We ran Boltzmann equation in r2SCAN, with Se's mass set to 127.6 on AgInTeSe (No. 24) (temperature: 300, mass of: Se, mass: 127.6) and found that its share of the lattice thermal conductivity that is tunnelling between modes at 300 K by the Boltzmann equation in r2SCAN, with one element's mass changed is 10.49 %, its share of the heat-carrying phonons' scattering that is by four-phonon collisions at 300 K by the Boltzmann equation in r2SCAN, with one element's mass changed is 29.8 %, its free path beyond which half of the heat is carried at 300 K by the Boltzmann equation in r2SCAN, with one element's mass changed is 33.6 nm, its lattice thermal conductivity along a at 300 K by the Boltzmann equation in r2SCAN, with one element's mass changed is 0.88 W/(m K), its lattice thermal conductivity along b at 300 K by the Boltzmann equation in r2SCAN, with one element's mass changed is 0.91 W/(m K) and its lattice thermal conductivity along c at 300 K by the Boltzmann equation in r2SCAN, with one element's mass changed is 0.93 W/(m K).